Computed values

We ran PBE0-D3(BJ)//ωB97X-D3(BJ) on the gas-phase dissociative electron attachment e⁻ + MoCl → Mo⁻ + Cl (remark: not checked against measurements) and found that its thermochemical threshold at 0 K is 3.40 eV.
When the gas-phase dissociative electron attachment e⁻ + InMe2(O2CH) → InMe(O2CH) + CH3⁻ is calculated with ωB97M-V//ωB97X-D3(BJ) (remark: not checked against measurements), the thermochemical threshold at 0 K is 2.76 eV.
We ran PBE0-D3(BJ)//ωB97X-D3(BJ) on the gas-phase dissociative electron attachment e⁻ + IrCp(CO)(PH3) → Ir(CO)(PH3)⁻ + Cp (remark: not checked against measurements) and found that its thermochemical threshold at 0 K is 2.70 eV.
We ran ωB97M-V//ωB97X-D3(BJ) on the gas-phase DI process e⁻ + SbH2(SiH3) → 2e⁻ + SbH2⁺ + SiH3 (remark: not checked against measurements) and found that its thermochemical threshold at 0 K is 11.10 eV.
We ran CCSD(T)//ωB97X-D3(BJ) on the gas-phase dissociative ionization e⁻ + ReCl4 → ReCl3⁺ + Cl + 2 e⁻ (remark: not checked against measurements) and found that its thermochemical threshold at 0 K is 11.43 eV.
When the gas-phase dissociative electron attachment e⁻ + NEtMe → CH3NCHCH3 + H⁻ (parent molecule: ethylmethylaminyl radical) is calculated with B2GP-PLYP-D3(BJ)//ωB97X-D3(BJ) (remark: not checked against measurements), the thermochemical threshold at 0 K is 0.69 eV.
When dissociative ionization of gas-phase PH2 by electron impact to give PH⁺ + H + 2e⁻ is calculated with CCSD(T)//ωB97X-D3(BJ) (remark: not checked against measurements), the thermochemical threshold at 0 K is 13.37 eV.
We ran PBE0-D3(BJ)//ωB97X-D3(BJ) on the polar dissociation of an isolated RhOI2 molecule by electron impact to isomerized RhI2⁺ and O⁻ (remark: not checked against measurements) and found that its thermochemical threshold at 0 K is 10.96 eV.
When the gas-phase ion-pair formation e⁻ + OsF4 → OsF3⁺ + F⁻ + e⁻ is calculated with PBE0-D3(BJ)//ωB97X-D3(BJ) (remark: not checked against measurements; a ground state's spin is unsure), the thermochemical threshold at 0 K is 10.74 eV.
We ran ωB97M-V//ωB97X-D3(BJ) on the electron-impact fragmentation of WO2I2 gas into the cation WOI2⁺ and the atomic anion O⁻ (remark: not checked against measurements) and found that its thermochemical threshold at 0 K is 13.68 eV.
When electron ionization of gaseous BF2(NH3) with neutral loss of BF2 to leave NH3⁺ and 2 free electrons is calculated with r2SCAN-D4//ωB97X-D3(BJ) (remark: not checked against measurements), the thermochemical threshold at 0 K is 10.75 eV.
When the gas-phase dissociative electron attachment e⁻ + Ni(CO)(N2) → Ni(N2)⁻ (as loosely held pieces) + CO is calculated with ωB97M-V//ωB97X-D3(BJ) (remark: not checked against measurements; unsure, as CCSD(T) disagrees; the double hybrid and the other functionals disagree), the thermochemical threshold at 0 K is 1.22 eV.